Simulation summary

| Compound | Case | Method | Remark | ε_xx^∞ (x ⊥ c) | High-frequency dielectric constant parallel to the c axis |
|---|---|---|---|---|---|
| Mg-doped wurtzite ZnO with Mg on 50% of cation sites | stress-free, one quasi-random Zn24Mg24O48 cell | PBEsol | the same calculation in r2SCAN+rVV10 missed its lab check | 3.76 | 3.85 |
| wurtzite AlN with Mg on 25% of the cation sites and Ta on 12.5% of the cation sites | (0001) film at +1% biaxial strain, one quasi-random Al30Mg12Ta6N48 cell | PBEsol | the same calculation in r2SCAN+rVV10 missed its lab check | 5.21 | 5.66 |
| wurtzite GaN doped with Sc (50% of all cation sites), with the dopants restricted to alternating c-planes | stress-free, Ga24Sc24N48 cell | r2SCAN | the same calculation in r2SCAN+rVV10 missed its lab check | 6.12 | 5.90 |
| wurtzite AlN with Mg on 16.7% of the cation sites and V on 8.33% of the cation sites | stress-free, one quasi-random Al36Mg8V4N48 cell | r²SCAN+rVV10 | this method missed its lab check | 4.89 | 5.16 |
| Sc-doped wurtzite AlN with Sc on 25% of cation sites | (0001) film at +1% biaxial strain, one quasi-random Al36Sc12N48 cell | r²SCAN+rVV10 | this method missed its lab check | 4.81 | 5.04 |
| wurtzite Al0.67Sc0.33N with Mg on 18.8% of the cation sites and compensating vacancies on 6.25% of the N sites | stress-free, one quasi-random Al23Sc16Mg9N45 cell | HSE06 | the same calculation in r2SCAN+rVV10 missed its lab check | 4.70 | 4.98 |
| wurtzite AlN with In on 4.17% of the cation sites and La on 4.17% of the cation sites | stress-free, one quasi-random Al44In2La2N48 cell | HSE06 | the same calculation in r2SCAN+rVV10 missed its lab check | 4.42 | 4.57 |
| wurtzite-type AlN with zinc substituted on 6.25% and molybdenum on 2.08% of the cation sites | stress-free, one quasi-random Al44Zn3MoN48 cell | r2SCAN | the same calculation in r2SCAN+rVV10 missed its lab check | 4.50 | 4.82 |
| Ga-doped wurtzite AlN with Ga on 33.3% of cation sites | stress-free, one quasi-random Al32Ga16N48 cell | r²SCAN+rVV10 | this method missed its lab check | 4.55 | 4.72 |
| Ga0.75Sc0.25N (wurtzite, compensated vacancies, cation sites 4.17% vacant, N sites 4.17% vacant) | stress-free, one quasi-random Ga34Sc12N46 cell | r2SCAN | the same calculation in r2SCAN+rVV10 missed its lab check | 5.79 | 5.84 |
| wurtzite-type GaN with zinc substituted on 8.33% and zirconium on 8.33% of the cation sites | (0001) film at 0% biaxial strain, one quasi-random Ga40Zn4Zr4N48 cell | LDA | the same calculation in r2SCAN+rVV10 missed its lab check | 6.11 | 6.37 |
| wurtzite AlN with Sc on 33.3% of the cation sites | (0001) film at -3% biaxial strain, one quasi-random Al32Sc16N48 cell | PBEsol | the same calculation in r2SCAN+rVV10 missed its lab check | 5.38 | 5.63 |
| wurtzite GaN with Ti on 18.8% of the cation sites and compensating vacancies on 6.25% of the cation sites | stress-free, one quasi-random Ga36Ti9N48 cell | r²SCAN+rVV10 | this method missed its lab check | 5.78 | 6.02 |
| wurtzite-type AlN with calcium substituted on 16.7% and zirconium on 16.7% of the cation sites | stress-free, one quasi-random Al32Ca8Zr8N48 cell | HSE06 | the same calculation in r2SCAN+rVV10 missed its lab check | 4.85 | 4.99 |
| wurtzite AlN with Yb on 8.33% of the cation sites | stress-free, one quasi-random Al44Yb4N48 cell | HSE06 | the same calculation in r2SCAN+rVV10 missed its lab check | 4.32 | 4.50 |
| wurtzite-type AlN with beryllium substituted on 12.5% and silicon on 12.5% of the cation sites | stress-free, one quasi-random Al36Be6Si6N48 cell | LDA | the same calculation in r2SCAN+rVV10 missed its lab check | 4.54 | 4.79 |